Simulation summary

[PBE] Nb7Co6 [R-3m], +0.75% (0001) biaxial strain: strain normal to the (0001) plane = -0.575 %
[MACE-MPA-0 (machine-learned potential)] Cu4S3Se [P3m1] (remark: without LO-TO splitting): top optical phonon = 298 cm-1
[rSCAN] Pb2SnTiO6 [P4/mmm]: calculated smallest direct gap = 2.176 eV
[PBEsol] YInAl2N4 [P2/m]: lowest optical phonon at the zone centre (negative if imaginary) = 119.1 cm⁻¹, mean electronic relative permittivity = 7.998, long-wavelength refractive index (mean over directions) = 2.828